Calculated properties

a 3-atom Ru cluster on TiN(111), with a full layer of O in the places of the next N, and H on one O in three, lowest form found, unreacted with the surface; DFT (PBEsol) (remark: the same calculation in r2SCAN+rVV10 missed its lab check; rests on an intact structure that is metastable against reacting with the surface; an idealized termination); Eb = [n E_adatom/slab − E_cluster/slab − (n − 1) E_slab]/n 1.00 eV; adatom detachment energy (one atom, final state an isolated adatom) 2.02 eV; formation energy per atom relative to the bulk metal 3.99 eV; average energy per atom needed to remove all atoms of the cluster from the surface to vacuum as free atoms 3.78 eV
amorphous oxide with a metal composition of In:Ga:Zn = 3:1:1, O atom (of a hydroxyl; neighbours Zn at 1.97 Å (which has 4 O), In at 2.20 Å (6 O); H at 0.988 Å; 0.99 Å from the defect) at interstitial H (charge +1; as a hydroxyl; nearest metals Zn at 2.4 Å, In at 2.6 Å, Ga at 2.7 Å, In at 3.1 Å and In at 3.1 Å), 1 eV broadening, energy scale calibrated to ZnO's measured peak; r2SCAN with half a core hole (remark: not checked against measurements; a learned potential made the glass); O K-edge absorption cross section at the 1st of 3 peaks 0.74 Mb; O K-edge XANES peak height (absolute cross section, 2nd of 3 peaks) 1.17 Mb; σ_abs at the 3rd of 3 O K-edge peaks 1.35 Mb
Mo6SbS8 (space group R-3), r2SCAN structure; HSE06 + Boltzmann transport with a constant relaxation time (remark: the same calculation in r2SCAN missed its lab check on Hall coefficients for a constant mean free path; a component's sign depends on the scattering that is assumed; so anisotropic that a polycrystal's value can lie far from the mean); low-field ordinary Hall constant at 295 K for a field applied along the a direction (positive if hole-like) 1.97 ×10⁻¹⁰ m³/C; low-field ordinary RH (295 K, H ∥ c) -5.43 ×10⁻¹⁰ m³/C; ordinary RH at 295 K (low-field limit, directional average, negative if electron-like) -0.493 ×10⁻¹⁰ m³/C
SiH2 adsorbed on Ru(0001), with a full layer of H in fcc hollows, coverage 0.99 per nm², intact; r2SCAN+rVV10 (remark: not checked against measurements; a bond of the surface opens); adsorption energy E_ads (negative = exothermic) -3.37 eV
Ir (space group Fm-3m), vacancy-assisted iron migration, on Ir's site, paired with a vacancy of Ir; RPBE on r2SCAN geometries (remark: the same calculation in r2SCAN missed its lab check on differences between solutes); activation energy for diffusion including vacancy formation, thermal equilibrium vacancies 3.78 eV; diffusion activation energy at constant vacancy concentration 2.30 eV
asymmetric coincidence boundary in fcc Rh (Σ27, 35.4°, (1 -4 1)∥(-11 -4 5)) with an C interstitial, site ranked 2 of 129 from the most stable by a learned potential, 1.09 solute atoms per nm²; r2SCAN + Landauer transport (remark: this method missed its lab check on pure metals' clean boundaries); segregation-induced change in GB specific resistance 0.008 fΩ m²; AR 0.453 fΩ m²; average electron reflection coefficient, incident from the (1 -4 1) grain 51.8 %; average electron reflection coefficient, incident from the (-11 -4 5) grain 51.4 %; G/A (Landauer) 1.139 ×10¹⁵ S/m²
LuNi4B (space group P6/mmm), r2SCAN structure; PBEsol + Boltzmann transport with a constant mean free path (remark: the same calculation in r2SCAN missed its lab check; so anisotropic that a polycrystal's value can lie far from the mean); 295 K Hall concentration (unsigned, from the mean Hall coefficient) 14.6 ×10²² cm⁻³; Hall mobility per nm of mean free path at 295 K 0.287 cm² V⁻¹ s⁻¹
ion-pair production in the gas phase (e + RuH(CO) → CO⁺ + RuH⁻ + e); B2GP-PLYP-D3(BJ)//ωB97X-D3(BJ) (remark: not checked against measurements); thermodynamic threshold (T = 0 K) 15.89 eV
the gas-phase dissociation SOF2⁺ → SF2⁺ + O; ωB97M-V//ωB97X-D3(BJ) (remark: not checked against measurements); D(0 K) 3.31 eV
intermediate in the aqueous cleavage of the Si-O bond of SiF2-O in the ring SiF2O(SiH2O)2 (a cluster model of strained SiO2) by HF, 3 further explicit waters, etchant at 1 mol/L, associative path; at this point: adduct; B3LYP-D4/C-PCM; Si–O distance to the leaving group 1.684 Å
amorphous Al2O3 with 7.2 F per nm², Cl atom (bonded to Si, and to Al of the surface) of intact adsorbed SiMe3Cl, coverage 0.90 per nm²; HSE06 ΔSCF on r2SCAN+rVV10 geometries (remark: not checked against measurements; one small patch, and a learned potential made the glass; the surface is metastable, as it has a lower form); Cl 2p3/2 binding energy shift relative to Cl bonded to Si in gas-phase trimethylchlorosilane 1.20 eV
Si3N4, recoiling N atom, β-Si3N4 structure, on a threefold axis, bonded to 3 Si, 182-atom cell at 0 K, kicked along [-0.81 1 -0.19 -0.42], 18° from pointing at a bonded neighbour, on a line that passes 0.6 Å from the Si atom 1.6 Å ahead; r2SCAN molecular dynamics (remark: not checked against measurements; from the kinematics of one head-on collision with a free atom); threshold H ion energy for any lasting displacement damage 124 eV; threshold He ion energy for any lasting displacement damage 45.0 eV; threshold B ion energy for any lasting displacement damage 31.6 eV; threshold F ion energy for any lasting displacement damage 31.8 eV; threshold Ar ion energy for any lasting displacement damage 40.5 eV; threshold As ion energy for any lasting displacement damage 58.6 eV
gas-phase reaction [Pb(OEt)2]2 → 2 Pb(OEt)2; r2SCAN-D4//PBE0-D3(BJ) (remark: not checked against measurements); ΔH_298K of dissociation 170.0 kJ mol⁻¹
wurtzite GaN (space group P6_3mc), H_{i}-N_{i} complex, charge 0; r2SCAN meta-GGA; Bader charge of one N atom 3.3 Å from the defect center -1.61 e; average Bader charge of 2 N atoms 3.5 Å from the defect center -1.61 e; Bader charge of one N atom 3.7 Å from the defect center -1.62 e; Bader charge of one N atom 4.0 Å from the defect center -1.61 e; Bader charge of one N atom 4.3 Å from the defect center -1.62 e
Ti substituting for Al at the Σ5 (310)[001] symmetric tilt grain boundary in CsCl-type IrAl, substituting for Al 2.0 Å from the boundary plane, one solute atom per 0.85 nm²; r2SCAN meta-GGA (remark: not checked against measurements); segregation energy relative to a substitutional site in bulk IrAl (negative = favorable segregation) -0.53 eV
gas-phase reaction SiH3OCH(CH2N(CH3)2)(CH3) → Hdmap + SiH2, Hdmap: 1-dimethylamino-2-propanol; PBE0-D3(BJ) (remark: not checked against measurements); 298 K enthalpy of reaction 318.2 kJ mol⁻¹; ΔS_rxn (298 K, 1 bar) 169 J/(mol K)
F⁻-assisted hydrolysis of the Si–Ge bond in SiH2(GeH3)-GeH3 (SiGe cluster model) in aqueous solution, 3 further explicit waters, etchant at 1 mol/L, direct path with no adduct; LC-ωPBE-D3(BJ)/SMD//B3LYP-D4 (remark: this method missed its lab check; no saddle was found, so a constrained structure stands in for it); ΔG‡(TS1) from separated reactants for Si–O formation, Si–Ge cleavage and H transfer at 25 °C 112.3 kJ mol⁻¹
SiMe3(NEt2) adsorbed on bare monoclinic WO3(001), coverage 0.92 per nm², reacted: its Si on 1 O, rearranged, and in the adsorbate 1 Si-C bond opened and 1 C-N bond formed; RPBE-D3//r2SCAN+rVV10 (remark: not checked against measurements; electrons probably enter the slab's conduction band, so it's sensitive to the cell and method; other products may be lower); adsorption energy of the reacted state relative to the gas-phase molecule (negative if exothermic) -1.95 eV
amorphous In2O3, In atom (bonded to 5 O; 2.76 Å from the defect) at an O vacancy holding two H (charge +2; as one H on metal and a hydroxyl; the missing O was bonded to 4 In; nearest metals In at 2.0 Å, In at 2.3 Å, In at 2.4 Å, In at 3.0 Å and In at 3.7 Å); HSE06 on r2SCAN geometries (remark: such values missed their lab check, which had only other elements; a learned potential made the glass); quadrupole coupling constant C_Q of ¹¹⁵In -335 MHz
an isolated pair of neutral Se and Cd atoms, lowest electronic state found, relative to the separate atoms; scalar-relativistic r2SCAN (remark: not checked against measurements); energy relative to the separated atoms at R = 1.3 Å 45.32 eV; energy relative to the separated atoms at R = 1.4 Å 28.90 eV; energy relative to the separated atoms at R = 1.5 Å 18.23 eV; energy relative to the separated atoms at R = 1.6 Å 11.19 eV; energy relative to the separated atoms at R = 1.8 Å 3.458 eV; energy relative to the separated atoms at R = 2 Å 0.237 eV
amorphous In-Ga-Zn oxide (In:Ga:Zn = 2:1:1), In atom (neighbours O at 2.17, 2.20, 2.21, 2.28 and 2.32 Å; H at 1.79 Å; nearest metal Zn at 2.93 Å; 1.79 Å from the defect) at interstitial H (charge -1; as H on metal; nearest metals In at 1.8 Å, Zn at 2.0 Å, In at 2.8 Å, In at 2.9 Å and Ga at 2.9 Å); r2SCAN meta-GGA (remark: not checked against measurements; a learned potential made the glass; usually not the lowest form at this charge; without the cell's charged background, about 0.2 eV higher per unit of positive charge; with the core hole its sign may differ); In 1s BE shift (initial state only) vs. mean In BE of the defect-free film 0.11 eV; In 1s binding energy shift without final-state effects, relative to the same atom in the absence of the defect -0.25 eV
low-density amorphous InGaZnO4 (5.53 g/cm³), O atom (bonded to 2 In and 2 Zn at 1.96 to 2.16 Å), defect-free, quenched sample 2; HSE06 on r2SCAN geometries (remark: such values missed their lab check; a learned potential made the glass); nuclear quadrupole coupling constant C_Q of ¹⁷O 1.95 MHz
TiTaN2 (space group I41/amd), Co migration by the vacancy mechanism, an ordered alloy, on N's site, paired with a vacancy of N; optB86b-vdW on r2SCAN geometries (remark: not checked against measurements); Eb(solute–vacancy), with Eb > 0 for attraction 0.42 eV
Hf2=O• dangling bond near the a-HfO2/1L MoS2 interface, 1.2 Å into the amorphous HfO2 from interface 1, Fermi level at the VBM of monolayer MoS2, against H2 molecules; HISS (remark: one site in one model; not checked against measurements); formation energy relative to the H-passivated site (q = 0) 2.85 eV; formation energy relative to the H-passivated site (q = -1) 3.46 eV
gas-phase dissociative ionization e⁻ + InCl2(NMe2) → InCl2 + NMe2⁺ + 2 e⁻; B2GP-PLYP-D3(BJ)//ωB97X-D3(BJ) (remark: not checked against measurements; a ground state's spin is unsure; the ion is taken intact, though it has a lower isomer); thermodynamic threshold (T = 0 K) 11.21 eV
zinc blende SiC, Ir_{Si} center, in its lowest form at each charge; DD-r2SCAN (remark: not checked against measurements); relaxation volume for q = +1, EF at the VBM 5.4 Å³; relaxation volume at charge +1, Fermi level at the bottom of the conduction band 5.1 Å³; formation energy shift per percent of tensile biaxial (001) strain, q = +1, at EF = EV -106 meV/%; formation energy strain slope, uniaxial tension ∥ [110], q = +1, EF − E_VBM = 0 -56 meV/%
amorphous SiO2 with 4.1 OH per nm², etch step (*O)2Si(OH)2 + H2O(g) → (*O)Si(OH)3 + *OH (H2O breaking the Si-O back bond, with a neighbouring group of the surface as the proton's relay; once the site has reacted with 1 H2O), at the Si that starts bonded to O at 1.61, O at 1.63, O at 1.63 and O at 1.63 Å, whose 1.63 Å bond breaks, 1.45 nm² cell; HSE06-D3(BJ)//r2SCAN+rVV10 with a CCSD(T) cluster correction (remark: not checked against measurements; one patch of a glass that a learned potential made; one site of one small amorphous model; the surface is metastable, as it has a lower form); pre-reaction adsorption energy (negative = favorable) -0.67 eV; E_rxn (product minus isolated reactants) -0.21 eV
HNO2 in water, singlet, protonated at O; ligand, in any protonation state: nitrite; ωB97M-V/SMD//B3LYP-D4 with no outer waters; energy of the highest occupied molecular orbital -10.624 eV; LUMO energy level (E_LUMO, potentially a diffuse state) 0.351 eV; Gibbs energy of solvation in a continuum solvent -12.7 kJ mol⁻¹; molecular dipole moment 3.28 D
Y4RuCd (space group F-43m), r2SCAN structure; LAK + Boltzmann transport with a constant mean free path (remark: the same calculation in r2SCAN missed its lab check); 295 K ordinary Hall coeff. (low field, − for electrons, + for holes) -0.466 ×10⁻¹⁰ m³/C
SiClCH3 on Si-terminated tetragonal MoSi2(112); RPBE//rev-vdW-DF2 (remark: the same calculation in rev-vdW-DF2 missed its lab check); energy of formation from CH4(g), SiH4(g), HCl(g) and H2(g) -0.52 eV
gas-phase negative ion formation via e⁻ + SnHI2 → SnI2⁻ + H; PBE0-D3(BJ)//ωB97X-D3(BJ) (remark: not checked against measurements); thermodynamic threshold (T = 0 K) -0.72 eV
gas-phase reaction BH2OC(CH3)(CHC(CH3)(O)) → BHOC(CH3)(CHC(CH3)(O)) + H; a collision-limit estimate on ωB97M-V//PBE0-D3(BJ) with Lindemann falloff (remark: not checked against measurements); common logarithm of an upper bound to k in s⁻¹ at 300 °C, N2 bath gas at 100 Pa -5.9